At the r2SCAN meta-GGA level, the Mössbauer signal from 121Sb nuclei in Ni2HfSb (P6_3/mmc, #194) shows an isomer shift at Sb nuclei (InSb standard) of 3.37 mm/s, a quadrupole coupling eQV_zz at the Sb site of -1.15 mm/s, an EFG V_zz (Sb) of 2.63 ×10²¹ V/m² and a (V_xx − V_yy)/V_zz at the Sb site of 0.00.

According to r2SCAN meta-GGA, the Mössbauer signal from 121Sb nuclei in Pd9Sn2Sb (P4/mmm, #123) has an isomer shift at Sb nuclei (InSb standard) of 0.53 mm/s, a quadrupole coupling eQV_zz at the Sb site of -0.86 mm/s, an EFG V_zz (Sb) of 1.96 ×10²¹ V/m² and a (V_xx − V_yy)/V_zz at the Sb site of 0.00.

At the r2SCAN meta-GGA level, the Mössbauer signal from 121Sb nuclei in Sc6MoSb2 (P-62m, #189) shows an isomer shift at Sb nuclei (InSb standard) of 1.76 mm/s, a quadrupole coupling eQV_zz at the Sb site of -0.02 mm/s, an EFG V_zz (Sb) of 0.04 ×10²¹ V/m² and a (V_xx − V_yy)/V_zz at the Sb site of 0.00.

According to r2SCAN meta-GGA, the Mössbauer signal from 121Sb nuclei in Zr6MnSb2 (P-62m, #189) has an isomer shift at Sb nuclei (InSb standard) of 2.14 mm/s, a quadrupole coupling eQV_zz at the Sb site of -0.99 mm/s, an EFG V_zz (Sb) of 2.25 ×10²¹ V/m² and a (V_xx − V_yy)/V_zz at the Sb site of 0.04.